At the rVV10 level, CrGa2S4 [P-3m1, trigonal] shows an E_form of -0.72 eV per atom. At the PBEsol level, SrMg2Zn2 [C2/m, monoclinic] shows an E_form of -0.12 eV per atom. At the PET-OMat-S+D3(BJ) (machine-learned potential) level, Li2ZnIn2Se4S [Cm, monoclinic] shows an E_form of -0.85 eV per atom. At the r2SCAN level, SnHfO3 [R3m, rhombohedral] shows an E_form of -2.70 eV per atom.